According to DFT-r2SCAN, tetragonal AgCuZnSnSe₄(101) surface in I-4, #82 has an adsorption energy of whole H2 in r2SCAN of -0.06 eV.
At the DFT-r2SCAN level, rhombohedral Dy₅Se₄(10-110) surface in R-3m, #166 shows an adsorption energy of whole H2 in r2SCAN of -0.16 eV.
At the DFT-r2SCAN level, orthorhombic Mg₂Pd₅Sb(201) surface in Pbam, #55 shows an adsorption energy of whole H2 in r2SCAN of -0.25 eV.
According to DFT-r2SCAN, orthorhombic bilayer calcium ruthenate(100) surface in Cmc2₁, #36 has an adsorption energy of whole H2 in r2SCAN of -0.11 eV.